Simulation summary

optB86b-vdW predicts that Be substituting for Sn in ilmenite CdSnO3 (R-3) (1 in 8) has a cell spin magnetic moment of 1.999 μ_B and a largest local spin magnetic moment μ<sub>spin</sub> of 0.405 μ_B.
WC gives Pt substituting for Nb in Sr2AlNbO6 (Fm-3m) (1 in 4) a cell spin magnetic moment of 1 μ_B and a largest local spin magnetic moment μ<sub>spin</sub> of 0.285 μ_B.